Simulation summary

At the LDA level, TaWSSe3 [P3m1, no. 156] shows an electronic density of states near the Fermi level (within about 0.2 eV) of 0.443 states/eV per atom.

At the PET-MAD-S 1.6 (machine-learned potential) level, Ti2SiGe [Pmma] (remark: doubtful: it relaxed to a cell whose proportions differ from the given one's by over 8%) shows an incompressibility of 88 GPa.

According to r²SCAN, a sheet of Mn2AsPS6 has a unit-cell edge length a of 6.162 angstrom, an avg. NN distance r_NN of 2.246 angstrom, a thickness d from the bottommost to the topmost atom of 3.062 angstrom, a minimum first-shell coordination distance d_min of Mn of 2.407 angstrom and a longest Mn–neighbour distance in the first coordination sphere of 2.595 angstrom.

At the PBE+D3(BJ) level, PtSO [R3m, no. 160] shows a lowest q = 0 optical phonon frequency ν_opt (minus sign if imaginary) of 354.7 1/cm and a one-third of the trace of the high-frequency dielectric tensor of 9.631.